First-principles data

Ta2Co3Ni3Al4 (I4/mmm) by vdW-DF (remark: doubtful: it includes the strain energy of another functional's geometry) -> energy of mixing ΔE_mix (reference states: TaCo3Al2 and TaNi3Al2, both in space group P4/mmm) 9.532 meV/atom